DFT results

According to DFT-r2SCAN, nickel at the rhodium position (Ni_{Rh}) in LuRh2 Laves phase (substitution level 1/16) has an energy of substitution of 0.38 eV.

At the DFT-HSE06 level, the (0 1 0) surface of Ca2VO4 (#55) (4.6 Å thick film) shows a specific surface energy of 1.45 J/m².

According to DFT-PBEsol, a neutral Al vacancy (next to 10 Al and 2 Ti) in TiAl6 (C2/m) (56-atom cell) has a density of states N(E) averaged over approximately E_F ± 0.4 eV of 0.648 states/eV per atom.

According to r²SCAN+D3(BJ), a neutral tin-on-sulfur antisite (Sn_{S}) (site 2 of 4) in ZrSnPt2S8 (#164) (supercell size: 36 atoms, reference: pure elements) has a ΔE_f of 2.20 eV.

According to DFT-PBEsol, cobalt at the platinum position (Co_{Pt}) in Mg5Rh2Pt (#55) (substitution level 1/4) has an energy of substitution of 2.34 eV.

At the PET-OMat-S (machine-learned potential) level, Mg5SSe4 (Immm) shows a modulus of rigidity (Hill average) of 42.14 GPa, a modulus of elasticity (Hill average) of 103.5 GPa, a ν_VRH of 0.228, a polycrystalline P-wave velocity of 5.575 km/s, an aggregate shear-wave velocity V_S of 3.311 km/s and a θ_D from the mean sound velocity of 400.3 K.

According to HSE06+D3(BJ), ordered GaSe0.5S0.5 (#8) has a computed widest DOS gap near the Fermi level E_F of 2.152 eV and a computed occupied-unoccupied gap of 2.152 eV.

According to DFT-PBEsol, neutral lithium in an interstitial position (Li_{i}) in BaZrP2 (#166) (supercell size: 28 atoms, reference: pure elements) has a ΔE_f of -0.16 eV.

According to r²SCAN+rVV10, a neutral vacancy on the nickel sublattice (V_{Ni}) in LaNiRhSn2 (#129) (30-atom supercell) has a density of states N(E) averaged over approximately E_F ± 0.4 eV of 0.545 states/eV per atom.

At the DFT-r2SCAN level, the (11-20) surface of ordered ScSe0.5S0.5 (#160) (7.3 Å thick film) shows a mean nearest-neighbor separation of 2.521 angstrom, a vertical distance between the film's topmost and bottommost nuclei of 5.887 angstrom and a minimum atomic pair distance r_min of 2.424 angstrom.

At the DFT (LDA) level, S substituting for O (4-fold site) in bridgmanite (MgSiO3) (Pnma) (1 in 24) (remark: doubtful: it includes the strain energy of another functional's geometry) shows an energy of substitution of 6.72 eV.

According to r²SCAN+D3(BJ)-ATM, barium at the strontium position (Ba_{Sr}) in SrCaGe (#157) (substitution level 1/9) has an energy of substitution of 0.12 eV.

According to SevenNet-0 (machine-learned potential), V12ZnHg3N2 (#107) has a bulk modulus B_0 of 165 GPa.

According to PBEsol+D3(BJ), the (1 0 0) surface of BaLaS2F (#129) (8.3 Å thick film) has an EA of 3.58 eV.

At the HSE03 level, the (0 0 1) surface of ScHfAg (#62) (12.0 Å thick film) shows a computed band-gap energy of 0.00 eV.

According to DFT-r2SCAN, the (110) surface of TaIrZn2 (F-43m) (10.9 Å film) has a computed band-gap energy of 0.00 eV.